Task: estimate the r2SCAN+rVV10 result for Ca/Ge co-doped zinc-blende GaN (4.17% Ca and 4.17% Ge, as fractions of cation sites) (relaxed lattice parameters and positions (zero stress), one Ga44Ca2Ge2N48 SQS, no configurational averaging).
Answer: mean q_B(Ga) 1.65 e, mean q_B(Ge) 2.05 e, mean q_B(Ca) 1.42 e and mean q_B(N) -1.66 e